Simulation summary

Crystal	Space group	System	Method	Remark	Result
BaFeO₆Rh	P312, no. 149	-	PBEsol+DMFT	-	maximum long-time d-shell magnetic moment in the paramagnetic phase 2.358 Bohr magnetons; max. instantaneous d moment 2.780 Bohr magnetons
CuHf₅Mn₄	P4/mmm, no. 123	uniaxial [110] strain of +2.4%	PBEsol+DMFT	-	maximum long-time d-shell magnetic moment in the paramagnetic phase 0.804 Bohr magnetons; max. instantaneous d moment 2.050 Bohr magnetons; m*/m_band 1.462
CoCu₂Sc₃	P4/mmm, no. 123	-	PBEsol+DMFT	-	maximum long-time d-shell magnetic moment in the paramagnetic phase 0.298 Bohr magnetons; max. instantaneous d moment 1.435 Bohr magnetons; m*/m_band 1.233
BaMnO₆Os	P3̄1c, no. 163	-	PBEsol+DMFT	-	maximum long-time d-shell magnetic moment in the paramagnetic phase 2.849 Bohr magnetons; max. instantaneous d moment 3.081 Bohr magnetons
Pd3InSn2	P-6m2	-	PBEsol+DMFT	-	maximum long-time d-shell magnetic moment in the paramagnetic phase 0.014 Bohr magnetons; max. instantaneous d moment 0.685 Bohr magnetons; m*/m_band 1.011
CoFe₂Mn₃	P2/m, no. 10	in the unit cell of Fe₂CoPt₃	PBEsol+DMFT	-	maximum long-time d-shell magnetic moment in the paramagnetic phase 3.546 Bohr magnetons; max. instantaneous d moment 3.707 Bohr magnetons
NiPt₂Ru₃	P3m1, no. 156	-	PBEsol+DMFT	-	maximum long-time d-shell magnetic moment in the paramagnetic phase 0.231 Bohr magnetons; max. instantaneous d moment 1.611 Bohr magnetons; m*/m_band 1.299
IrMo₂NiSi₂	F4̄3m, no. 216	-	PBEsol+DMFT	-	maximum long-time d-shell magnetic moment in the paramagnetic phase 0.393 Bohr magnetons; max. instantaneous d moment 1.821 Bohr magnetons; m*/m_band 1.220
CoMoTi₂	Fm3̄m, no. 225	-	PBEsol+DMFT	-	maximum long-time d-shell magnetic moment in the paramagnetic phase 0.148 Bohr magnetons; max. instantaneous d moment 1.708 Bohr magnetons; m*/m_band 1.217
BaGaPd₂	R3̄m, no. 166	under biaxial strain of -1% in the (0001) plane	PBEsol+DMFT	-	maximum long-time d-shell magnetic moment in the paramagnetic phase 0.015 Bohr magnetons; max. instantaneous d moment 0.603 Bohr magnetons; m*/m_band 1.006
BeMn₃Te₄	P4̄m2, no. 115	in the unit cell of BeZn₃Te₄	PBEsol+DMFT	-	maximum long-time d-shell magnetic moment in the paramagnetic phase 4.753 Bohr magnetons; max. instantaneous d moment 4.779 Bohr magnetons
CCoFe₂Lu	P4/mmm, no. 123	in the unit cell of ScFe₂CoC	PBEsol+DMFT	doubtful: a control may not isolate what it is meant to, or may not be quite as described	maximum long-time d-shell magnetic moment in the paramagnetic phase 0.752 Bohr magnetons; max. instantaneous d moment 1.855 Bohr magnetons; m*/m_band 2.041